Computed values

With PBE0-D3(BJ), we obtain for the gas-phase reaction Ge(NMe2)4 + H2S → Ge(NMe2)3(SH) + HNMe2 an absolute value of the TS imaginary frequency of 66 cm^-1, an interatomic distance between sulfur and hydrogen in the transition state, for the bond that breaks of 2.116 angstrom, an interatomic distance between germanium and nitrogen in the transition state, for the bond that breaks of 2.096 angstrom, a N···H separation in the TS structure for the nascent bond of 1.042 angstrom and a Ge···S separation in the TS structure for the nascent bond of 2.822 angstrom. With PBE0-D3(BJ), we obtain for the gas-phase reaction Ru(EtCp)(dmpd) + H2 → Ru(EtCp)H + Hdmpd (dmpd: 2,4-dimethylpentadienyl) an absolute value of the TS imaginary frequency of 1603 cm^-1, a d(H-H) of the breaking bond in the transition state of 1.025 angstrom, an interatomic distance between ruthenium and carbon in the transition state, for the bond that breaks of 3.434 angstrom, a C···H separation in the TS structure for the nascent bond of 1.461 angstrom and a Ru···H separation in the TS structure for the nascent bond of 1.714 angstrom. With PBE0-D3(BJ), we obtain for the gas-phase reaction vtms → Si(CH2)(CH3)(CHCH2) + CH4 (vtms: vinyltrimethylsilane, SiC5H12) a transition-state imaginary frequency, given as a positive number of 1438 cm^-1, a C-H separation at the saddle point for the dissociating bond of 1.718 angstrom, a Si-C separation at the saddle point for the dissociating bond of 2.216 angstrom and a TS C···H distance (bond formation) of 1.339 angstrom. Calculations on the gas-phase reaction SiH3OH → SiHOH + H2 with PBE0-D3(BJ) yield a transition-state imaginary frequency, given as a positive number of 1221 cm^-1, a shortest Si-H distance in the transition state (breaking bond) of 1.516 Å, a longest Si-H distance in the transition state (breaking bond) of 1.686 Å and a forming H–H bond length in the transition state of 1.193 angstrom.